DFT results

ωB97M-V//PBE0-D3(BJ) gives the gas-phase reaction As(NEt2)3 → As(NHEt)(NEt2)2 + C2H4 (remark: not checked against measurements) a reaction enthalpy at 298 K of 74.2 kJ mol⁻¹, a ΔG (298 K, 1 bar) of 22 kJ mol⁻¹, a ΔG (500 K, 1 bar) of -13 kJ mol⁻¹ and a ΔG (700 K, 1 bar) of -48 kJ mol⁻¹.